Computed values

DFT-LDA predicts that VPd3 (P63/mmc) has a magnetization M of 0.3 μB per atom. HSE gives EuCuOSe (P4/nmm, No. 129) a magnetization M of 1.5 μB per atom.